{"formula": "Cu", "sg": "Fm-3m", "case": "decohesion at a (111) layer of tantalum atoms substituting for copper, 4.52 Ta per nm² or 1 per 4 primitive cells of the plane, neutral cell, cut between atomic planes 2.06 Å apart", "xc": "RPBE on rescaled r²SCAN geometries", "remark": "not checked against measurements", "change in unrelaxed cleavage energy per Ta atom with respect to the pristine crystal [eV]": 0.34, "σ_max of the rigid traction–separation curve (estimated at the r²SCAN peak position) [GPa]": 18.9, "relative shift of the maximum traction from the pure-crystal value, estimated at the opening of maximum traction in r2SCAN [%]": 8.9}
{"formula": "Al", "sg": "Fm-3m", "case": "decohesion at a (111) layer of tantalum atoms substituting for aluminum, 3.63 Ta per nm² or 1 per 4 primitive cells of the plane, neutral cell, cut between atomic planes 2.30 Å apart", "xc": "r²SCAN+rVV10 on r²SCAN geometries", "remark": "not checked against measurements", "change in unrelaxed cleavage energy per Ta atom with respect to the pristine crystal [eV]": 0.66, "σ_max of the rigid traction–separation curve (estimated at the r²SCAN peak position) [GPa]": 16.4, "relative shift of the maximum traction from the pure-crystal value, estimated at the opening of maximum traction in r2SCAN [%]": 17.1}